[rev-vdW-DF2] Pt substituting for one Si atom at a depth of 4.6 Å in Si/Ti-terminated C54-TiSi2(131), axes a < b < c: height of Pt above the clean surface's top atoms = -4.51 Å, displacement of Pt from the lattice site = 0.08 Å, distance from Pt to the nearest Si = 2.53 Å, distance from Pt to the nearest Ti = 2.61 Å, Bader charge of Pt = -1.34 e, largest displacement of a host atom = 0.11 Å
[rev-vdW-DF2] single Pt-for-Co substitution 3.0 Å under the mixed Co–Si termination of CoSi(100): height of Pt above the clean surface's top atoms = -3.01 Å, displacement of Pt from the lattice site = 0.04 Å, distance from Pt to the nearest Si = 2.43 Å, distance from Pt to the nearest Co = 2.71 Å, Bader charge of Pt = -1.43 e, largest displacement of a host atom = 0.22 Å
[rev-vdW-DF2] Pt in place of one Si atom 1.9 Å below the Si-terminated NbSi2(10-12) surface: height of Pt above the clean surface's top atoms = -1.86 Å, displacement of Pt from the lattice site = 0.10 Å, distance from Pt to the nearest Si = 2.50 Å, distance from Pt to the nearest Nb = 2.69 Å, Bader charge of Pt = -1.28 e, largest displacement of a host atom = 0.18 Å
[rev-vdW-DF2] Pt_Ti in the outermost atomic layer of Ti(0001) (remark: magnetic, but relaxed without spin): height of Pt above the clean surface's top atoms = -0.11 Å, displacement of Pt from the lattice site = 0.31 Å, distance from Pt to the nearest Ti = 2.62 Å, Bader charge of Pt = -2.00 e, largest displacement of a host atom = 0.19 Å
[rev-vdW-DF2] Pt substituting for one W atom at a depth of 3.1 Å in Si-terminated tetragonal WSi2(112): height of Pt above the clean surface's top atoms = -3.26 Å, displacement of Pt from the lattice site = 0.12 Å, distance from Pt to the nearest Si = 2.57 Å, distance from Pt to the nearest W = 3.13 Å, Bader charge of Pt = -1.14 e, largest displacement of a host atom = 0.26 Å
[rev-vdW-DF2] Pt_Cu in the outermost atomic layer of Cu(111): height of Pt above the clean surface's top atoms = 0.04 Å, displacement of Pt from the lattice site = 0.04 Å, distance from Pt to the nearest Cu = 2.57 Å, Bader charge of Pt = -0.61 e, largest displacement of a host atom = 0.04 Å